Ca2PdAuAs2 (P-6m2), (0001) facet, outermost layer half a layer of Ca, subsurface PdAs by r²SCAN → work function 2.06 eV
RuNb3S6 (P6_322), (10-10) facet, outermost layer half a layer of Nb2S4, subsurface RuNb2S4 by r²SCAN → work function 4.51 eV
W2MnB2 (P4/mbm), (100) facet, outermost layer Mn, subsurface B by r²SCAN → work function 4.02 eV
SrMg5Ga2 (Immm), (100) surface, ending in SrMg5Ga2 over SrMg5Ga2 by r²SCAN → work function 3.46 eV
lacunar spinel GaNb4S8, (111) facet, outermost layer Nb, subsurface 3 S by r²SCAN → work function 3.19 eV
BaFe2Al9 (P6/mmm), (10-10) facet, outermost layer BaAl, subsurface 2 Al by r²SCAN → work function 3.35 eV
NbCoRuPt (Pmmm), (111) facet, outermost layer NbCoRuPt, subsurface NbCoRuPt by r²SCAN → work function 4.87 eV
Zr3Ga2 (P4/mbm), (110) facet, outermost layer Ga, subsurface Zr2Ga2 by r²SCAN → work function 4.56 eV
Au4Al (P2_13), (111) facet, outermost layer 3 Au, subsurface 3 Au and 3 Au by r²SCAN → work function 4.97 eV
V4SiC2 (Cmcm), (130) facet, outermost layer Si, subsurface V by r²SCAN → work function 4.47 eV
LiBa3Ru2O9 (Cmcm), (001) facet, outermost layer Li, subsurface BaO3 by r²SCAN → work function 3.87 eV
Y6Co2Zn (Immm), (011) surface, ending in Zn over Y by r²SCAN → work function 3.10 eV